{"compound": "NaPd", "space_group": "P-6m2", "method": "r2SCAN", "calculated density [g/cc]": 6.27, "E_compound − E_competing phases [meV atom⁻¹]": 72, "cohesion energy [eV per atom]": 2.65, "DOS at the Fermi level [per eV per atom]": 0.30}